Calculated properties

Formula; System; Functional; Remark; Result
the aqueous oxidation of the Si-H bond of Si(SiH3)2F-H (a cluster model of silicon) by H2O2 with HCl; 3 further explicit waters, etchant at 1 mol/L, its parts already together, multistep oxidation; PBE0-D3(BJ)/SMD//B3LYP-D4; "this method missed its lab check; in ωB97M-V/SMD it lies below a neighboring minimum, so is no barrier from that side"; Gibbs energy of the first transition state relative to the separated reactants (Si-O forms and H transfer, 25 °C) 59.5 kJ/mol
Si–Si cleavage step in silicon wet etching by aqueous OH⁻ with N(CH3)4⁺ (cluster model SiH(OH)2-SiH3); 3 more waters included explicitly, 1 mol dm⁻³ etchant with its components already associated, proceeds associatively; ωB97M-V/SMD//B3LYP-D4; "this method missed its lab check; no saddle was found, so a constrained structure stands in for it"; Gibbs energy of the first transition state relative to the separated reactants (Si-O forms, 25 °C) 24.8 kJ/mol